Calculated properties

Formula	Symmetry	System	Method	Surface energy [J/m2]
La3ScZn4	P4/mmm, No. 123	(1 1 0) face, 4.9 Å thick	DFT-PBEsol	0.98